Computed values

HSE06-D3(BJ)//r²SCAN+rVV10 run on Si(110), with one H on each top Si atom, reaction Si-H* + SiMe3(NMe2) → Si-SiMe3* + HNMe2 (ligand exchange on a hydrogen-ended surface), 1.25 nm² cell (remark: not checked against measurements) finished: adsorption energy before reaction, E(adsorbed) − E(separated) = -0.51 eV, reaction energy with both reactants and products at infinite separation = 0.13 eV, energy of the adsorbed products relative to the separated reactants, before desorption = -0.22 eV, desorption energy E_des (gaseous product) = 0.35 eV
HSE06-D3(BJ)//r²SCAN+rVV10 run on (101)-oriented alpha-cristobalite SiO₂ with a silanol number of 4.9 OH/nm2 (all single silanols), reaction O-SiHCl2* + NH2 → O-SiCl2* + NH3 (hydrogen abstraction by a radical; following O-H* + SiHCl3 → O-SiHCl2* + HCl; the grafted Si is bonded to one O of the surface), 1.63 nm² cell (remark: not checked against measurements; no other adsorption site was searched) finished: E(pre-reaction complex) − E(surface) − E(gas-phase reactant) = -0.06 eV